Formula; Symmetry; System; Method; Remark; Result
otherwise hydrogen-covered silicon (110) face; -; band of the Si-H stretch of SiH bonded to three Si (2 modes per cell) at the reacting site after the step Ga(CH3)3(g) → Ga(CH3)2* + CH3* (at two bonded surface atoms (bare Si and bare Si)), cell covering 1.3 square nanometres; rev-vdW-DF2; the product may have lower forms; ω_harm (intensity-weighted mean) 2048 cm-1
zinc blende InP; -; P–O defect pair (P_In–O_P), charge +3, C3v symmetry, local vibrational mode: the highest of 5 found about its light atoms, mainly a stretch of P-O; DFT (r2SCAN); -; "harmonic vibrational wavenumber 1079 cm-1; harmonic vibrational frequency (64-site supercell, single k-point) 1078 cm-1; harmonic LVM frequency with the defect's ¹⁶O replaced by ¹⁸O 1040 cm-1"
asymmetric 61.9° grain boundary (1 -5 5)/(-7 -1 1) (Σ17) in fcc Al; -; -; DFT (r2SCAN); -; interface excess volume per area 0.28 Å
amorphous Ta2O5 with a surface OH density of 4.7 nm⁻²; -; etch step *Ta + *OH + HF(g) → *Ta-F + H2O(g) (HF turning OH into H2O), one Ta whose initial Ta–O distances are 1.90, 1.90, 1.90, 2.04, 2.09, 2.10 Å, in a 1.27 nm² cell; HSE06-D3(BJ)//r2SCAN+rVV10; "not checked against measurements; a higher saddle may lie on the way; one patch of a glass that a learned potential made; the saddle covers only a later part of the step; the saddle covers only part of the step; the surface is metastable, as it has a lower form"; reverse activation energy relative to the adsorbed products 0.31 eV
cubic HfN; Fm-3m, no. 225; substrate-free layer, 1.8 nm thick, parallel to the (100) plane, number of atomic layers N = 8; DFT (r2SCAN); this method missed its lab check on elements' work functions; work function 2.10 eV
bare Ag(111); -; ordered monolayer of the phosphonic acid C12H24F3O3P (R-PO(OH)2 → RPO3H* + ½ H2, R = 12,12,12-trifluorododecyl), 3.47 molecules per nm², 1 per cell; optB88-vdW on rev-vdW-DF2 geometries; not checked against measurements; per-molecule reaction energy ΔE_r (from the uncoated surface and gaseous reactant, ΔE_r < 0 favorable) -2.59 eV
oxidation of the Ge-Ge bond in the GeH(GeH3)(OH)-GeH3 cluster (a model for germanium) by H2O2 in the presence of HCl in aqueous medium; -; 3 extra waters included explicitly, relative to the preassociated etchant at 1 M, multistep oxidation path; PBE0-D3(BJ)/SMD//B3LYP-D4; this method missed its lab check; "G_rel of the reactant complex (RC) at 25 °C, with the infinitely separated reactants set to zero 1.1 kJ/mol; ΔG for forming the first intermediate, an adduct, from the separate reactants at 25 °C 14.1 kJ/mol; Gibbs free energy of the second intermediate (adduct) relative to the separated reactants at 25 °C 32.5 kJ/mol; Gibbs energy of the third transition state relative to the separated reactants (2 Ge-O bonds form, Ge-Ge breaks, O-O breaks and H transfer, 25 °C) 114.0 kJ/mol; free energy of the product complex with respect to the isolated reactants at 25 °C -356.9 kJ/mol"
alpha-Al2O3; R-3c, no. 167; Au replacing Al (Au_Al), spin magnetic moments of 0 and 1 μB in charge states +2 and +1, respectively; r2SCAN + one-dimensional multiphonon theory with HSE06 coupling; "the carrier changes its orbital on the way; such values missed their lab check badly, and real capture can be far faster"; hole capture cross section by direct multiphonon emission at room temperature for the defect in charge state +1 8.2e-21 cm²
reaction of NH2OH, via its O atom, with the SiO2 cluster model Si(OSiH3)2F-OSiH3 that breaks the Si–O bond in aqueous solution; -; plus 3 explicit H2O, etchant conc. 1 M, proceeding associatively; ωB97M-V/SMD//B3LYP-D4; this method missed its lab check; "electronic energy change on forming the reactant complex from the isolated reactants -40.1 kJ/mol; electronic energy of the Si–O bond-forming first transition state with respect to the separated reactants -27.3 kJ/mol; E_el(INT1, adduct) − E_el(separated reactants) -58.8 kJ/mol; second-step (H transfer) transition-state electronic energy relative to the reactants at infinite separation 4.7 kJ/mol; ΔE_el(separated reactants → adduct IM2) 2.1 kJ/mol; TS3 electronic energy (Si-O bond breaks, vs. free reactants) 5.5 kJ/mol"
hexagonal Pd2Si; P-62m, no. 189; Ni replacing Si (Ni_Si), lowest-energy inequivalent site, rich limits bounded by the elemental phases or spontaneous vacancy formation, competing compounds not considered; PBEsol on r2SCAN geometries; not checked against measurements; "dissolution energy of Ni from bulk Ni (Pd-rich) 0.26 eV; dissolution energy of Ni from bulk Ni (Si-rich) 2.55 eV"
amorphous Ga-Zn oxide (Ga:Zn = 5:1); -; "O atom (bonded to 2 Ga and 2 Zn; 3.38 Å from the defect) at interstitial H (charge +1; as a hydroxyl; nearest metals Ga at 2.4 Å, Ga at 2.4 Å, Ga at 2.6 Å, Zn at 2.7 Å and Zn at 3.1 Å)"; HSE06 on r2SCAN geometries; "such values missed their lab check; a learned potential made the glass"; electric quadrupole coupling constant C_Q of the O-17 nucleus 2.93 MHz
gas-phase insertion pathway from Ta(CH3)3Cl2 + SiF2 to Ta(SiClF2)(CH3)3Cl; -; -; collision-limit rate theory on PW6B95-D3(BJ)//ωB97X-D3(BJ); "the same calculation in ωB97M-V missed its lab check on rates; no saddle was found, and the real rate may be far lower; may be far slower at low pressure"; "log10 of an upper limit on the rate constant (cm³ molecule⁻¹ s⁻¹) at 100 °C in the high-pressure limit -9.5; log10 of an upper limit on the rate constant (cm³ molecule⁻¹ s⁻¹) at 200 °C in the high-pressure limit -9.5; log10 of an upper limit on the rate constant (cm³ molecule⁻¹ s⁻¹) at 300 °C in the high-pressure limit -9.4; log10 of an upper limit on the rate constant (cm³ molecule⁻¹ s⁻¹) at 400 °C in the high-pressure limit -9.5"
pristine Cu(111); -; "C atom (bonded to 3 H and N; one of 4 alike) of intact adsorbed Zr(NEtMe)4, adsorbate coverage of 0.67 per nm²"; r2SCAN ΔSCF on r2SCAN+rVV10 geometries; not checked against measurements; "core-level C 1s binding-energy shift (relative to C bonded to 3 H and N in gaseous Zr(NEtMe)4, a mean over 4 such atoms, after adding the adsorbate-free surface's work function) -0.62 eV; initial-state part of the C 1s shift (relative to C bonded to 3 H and N in gaseous Zr(NEtMe)4, a mean over 4 such atoms, after adding the adsorbate-free surface's work function) 1.42 eV; final-state (screening) part of the C 1s shift (relative to C bonded to 3 H and N in gaseous Zr(NEtMe)4, a mean over 4 such atoms, after adding the adsorbate-free surface's work function) -2.04 eV"
an O vacancy with added NH near the interface of Al2O3 on Al0.25Ga0.75N(0001); -; 0.8 Å into the amorphous Al2O3 from interface 1, the Ga face, (0001), of Al0.25Ga0.75N against Al2O3; hybrid DFT (HSE06); one site in one model; net spin magnetic moment in charge state 0 0.00 μ_B
α-cristobalite SiO2(101) with 4.9 OCH3 per nm²; -; etch step (*O)3Si(OCH3) + HF(g) + NH3(g) → (*O)2SiF(OCH3) + *OH + NH3(g) (HF breaking the Si-O back bond, with NH3 as the proton's relay), 1.63 nm² cell; rev-vdW-DF2//r2SCAN+rVV10; "r2SCAN+rVV10 missed its lab check on barriers; a better way to the gas may need less"; overall reaction barrier, taken as the greatest climb from any state to a later one on the energy profile including desorption 1.55 eV
reaction Ni(CH2CHCH2)(Cp)* → Ni(CH2CHCH2)* + (Cp)* on Ni/Si-terminated NiSi(111) precovered with 2.6 N(CH3)2 per nm²; -; 1.16 nm² of surface per periodic cell; rev-vdW-DF2; "this method missed its lab check on clean surfaces' barriers; the barrier may be too high, as the path starts above the reactants' lowest state; the layer rearranges into a higher form than its reference, and a lower one may exist; the clean surface was searched harder than the layer; it binds differently on the clean surface; the clean surface's value is doubtful"; coverage-induced shift of the transition-state energy from its clean-surface value, both relative to the gas phase 1.06 eV
hydroxyl-terminated hexagonal La2O3(0001) with a surface OH density of 10.0 nm⁻²; -; "reaction O-H* + O-Ta(NtBu)(NEt2)2* → (O)2Ta(NtBu)(NEt2)* + HNEt2 (later ligand exchange; following O-H* + Ta(NtBu)(NEt2)3 → O-Ta(NtBu)(NEt2)2* + HNEt2; the grafted Ta is bonded to one O and one OH of the surface), cell cross-section 1.20 nm² parallel to the surface"; r2SCAN+rVV10; other bonds change too; "transition-state interatomic distance of the H–N bond made in the reaction 1.26 Å; transition-state interatomic distance of the Ta–O bond made in the reaction 2.84 Å; TS bond length of the O–H bond that is cleaved 1.28 Å; TS bond length of the Ta–N bond that is cleaved 2.28 Å; lower bound on the TS imaginary frequency 1020 cm-1"
pristine Pt(111); -; ordered monolayer of the phosphonic acid C11H25O4P (R-PO(OH)2 → RPO3H* + ½ H2, R = 11-hydroxyundecyl), coverage 5 molecules nm⁻², 1 per surface cell; optB88-vdW on rev-vdW-DF2 geometries; "this kind of calculation missed its lab check; such changes were mostly too negative; noisy by about 0.05 eV; includes a rearrangement of the surface"; Φ_coated − Φ_uncoated -1.90 eV
CHCHN(a) → C2H2(a) + N(a) on CoSi2(110)-Co/Si; -; -; r2SCAN+rVV10//rev-vdW-DF2; the same calculation in rev-vdW-DF2 missed its lab check; barrier height from the adsorbed reactant to the transition state 1.36 eV
P42/mnm phase of SnO2 in which phosphorus substitutes for 2.08% of the tin atoms (5.7×10²⁰ dopants per cm³); -; periodic neutral impurities, r2SCAN lattice of the undoped host, spin-orbit coupling neglected; LAK on r2SCAN geometries; not checked against measurements; "Fermi-surface band velocity as a fraction of the undoped band's, corrected for folding by the dopant superlattice 1.01; Bloch spectral weight of the unfolded band at the Fermi level E_F 97 %; P-derived fraction of the band at the Fermi level E_F 1.6 %; replaced-atom character of the undoped band at the Fermi surface 1.2 %"
Ge-I; -; substitutional Cr dopant (Cr_Ge), neutral defect with 2 unpaired electrons; PBEsol (partly with r2SCAN force constants) + T-matrix; "not checked against measurements; leaves out scattering by the defect's spin or reorientation; from a small supercell, whose images affect the defect strongly; the host's gap nearly or wholly closes in this functional; sensitive to a small gap between the defect's levels"; first (lowest) phonon-scattering resonance frequency, from phase shifts, whether sharp or broad 1.9 THz
reaction TaHCp2* → TaCp2* + H* on N-terminated ε-TaN(10-11); -; -; optB88-vdW//rev-vdW-DF2; "the same calculation in rev-vdW-DF2 missed its lab check; an adsorbate's ring lies on the surface, and has nearly left its metal"; barrier height from the adsorbed reactant to the transition state 0.50 eV
Ge–Ge scission by F⁻ in aqueous media (germanium modeled as the Ge(GeH3)(OH)F–GeH3 cluster); -; with 3 extra explicit water molecules and 1 M etchant, via an associative route other than the lowest route identified; ωB97M-V/C-PCM//B3LYP-D4; "this method missed its lab check; rough, as a constrained structure stands in for a saddle; ωB97M-V's barriers for Ge and SiGe are far above those from measured etch rates"; ΔG‡ at 25 °C (maximum rise in G from the reactants or any prior minimum) 111.7 kJ/mol
amorphous In-Zn oxide (In:Zn = 1:3); -; "O atom (bonded to 2 In and 1 Zn; to 3 In and 1 Zn without the defect; 2.91 Å from the defect) at an O vacancy holding two H (charge +2; as one H on metal and a hydroxyl; the missing O was bonded to 1 In and 3 Zn; nearest metals In at 1.9 Å, Zn at 2.2 Å, Zn at 2.2 Å, Zn at 2.3 Å and In at 3.3 Å)"; LAK on r2SCAN geometries; "such values missed their lab check; a learned potential made the glass"; electric quadrupole coupling constant C_Q of the O-17 nucleus -2.26 MHz